LAK gives Sc2Pt3Si2 [Pbam] (r2SCAN structure, axes c < a < b) a ballistic conductance per area (across the (001) plane) of 0.175 ×10¹⁵ S/m², a ballistic conductance per area (across the (100) plane) of 0.0795 ×10¹⁵ S/m², a ballistic conductance per area (across the (010) plane) of 0.135 ×10¹⁵ S/m², a ballistic conductance per area (across the (110) plane) of 0.106 ×10¹⁵ S/m², a ballistic conductance per area (across the (101) plane) of 0.156 ×10¹⁵ S/m² and a ballistic conductance per area (across the (011) plane) of 0.173 ×10¹⁵ S/m². r²SCAN on HSE06 geometries gives an arsenic dopant on a silicon site in alpha-quartz O2Si [P3221, trigonal] (charge 0, spin 1/2, about C2 symmetry, nucleus: O with 1 Si at 1.62 Å and 1 As at 1.82 Å, 1.82 Å from the atom with the most spin, mean of 2 alike) (remark: this charge is never the stable one) a quadrupole coupling eQVzz/h of ¹⁷O of -5.82 MHz and a net spin on the atom (in its Voronoi cell) of 0.231 electrons.